Task: estimate the DFT (LDA) result for La3Ge (Pm-3m).
Answer: bulk modulus 56 GPa

Q: What does DFT-r2SCAN give for ordered Ga0.5Al0.5As0.75Sb0.25 (Cmm2, No. 35) (+3% strain applied along the [010] axis)?
A: The volume is 24.7 Å³/atom.